Calculations on the recoil ejection of HfCl from the surface of amorphous HfO2 with 6.7 OH per nm², then modified (OH replaced by Cl: 0.8 per nm²) (kick along the outward normal to the group HfCl as a whole, which has 6 Hf-O bonds to the surface and whose Hf lies 2.19 Å below the highest atom, 1.19 nm² cell at 0 K) with r2SCAN (remark: a learned potential made the glass) yield a mean length of its Hf-O bonds to the surface (before the kick) of 2.15 Å, a Hf-Cl bond length within the group (before the kick) of 2.50 Å, a total Bader charge of the group (before the kick) of 1.89 e, a Bader charge of the kicked Hf (before the kick) of 2.61 e and a mean Bader charge of the O bonded to it (before the kick) of -1.31 e.